[r2SCAN] MgZn7O8 (magnesium zinc oxide) (Cm, monoclinic): shear modulus = 43 GPa, Young's modulus = 117 GPa
[vdW-DF3-opt2] Pb3Ta2S4 (lead tantalum sulfide) (P-3m1, trigonal), (0001) surface: surface energy = 0.37 J/m2
[r2SCAN+rVV10] BaRuSn (P4/nmm): calculated band gap = 0.00 eV
[r2SCAN] Ta8Sn3N4 (tantalum tin nitride) (P-3, trigonal): net magnetic moment = 0.00 μB/atom
[r2SCANh] Zn16ReP7N24 (P1), no spin: calculated band gap = 1.43 eV
[HSE06] 2H-YCuO2 (P63/mmc): least vertical distance from the electrons' band to the next, near its edge, in HSE06, up to 5 eV = 0.49 eV
[r2SCAN+rVV10] Cd2Zn5I12 (cadmium zinc iodide) (P2_1/m, monoclinic): volume = 36.1 Å³/atom
[PBEsol] AuMoN2 (P63/mmc), (10-13) surface: surface energy = 2.06 J/m2
[r2SCAN] CoNi2H (P-3m1): density = 8.72 g/cm³, energy above competing phases = 54 meV/atom, cohesive energy = 4.06 eV/atom, states at Fermi level = 0.92 per eV per atom
[r2SCAN] Hf3Ge2B4 (P-3m1): formation energy = -0.73 eV/atom
[r2SCAN+rVV10] (11-21)-oriented W(N3)6 surface (P-3, trigonal) (remark: perhaps lowered by a distortion): surface energy = 0.14 J/m2
[r2SCAN] La2MgSi2 (lanthanum magnesium silicide) (P4/mbm, tetragonal): density = 4.66 g/cm³, energy above competing phases = -53 meV/atom, cohesive energy = 4.51 eV/atom, states at Fermi level = 0.37 per eV per atom
[r2SCAN] Pt8Al intermetallic (Cmmm, orthorhombic): calculated band gap = 0.00 eV
[r2SCAN+rVV10] BaCaMgTe3 (barium calcium magnesium telluride) (Cmcm, orthorhombic): binding energy of a hydrogen-like donor = 55.2 meV, orbital radius of a hydrogen-like donor = 11.3 Å, static permittivity that screens a point charge = 11.9
[r2SCAN] Si3CO4 (Cmcm, orthorhombic): net magnetic moment = 0.00 μB/atom
[r2SCAN+rVV10] cubic Rb3Sb (Fm-3m): density = 3.76 g/cm³, energy above competing phases = -55 meV/atom, cohesive energy = 1.84 eV/atom; vs expt.: Rb3Sb (cubic): density = 3.64 g/cm³ (X-ray density)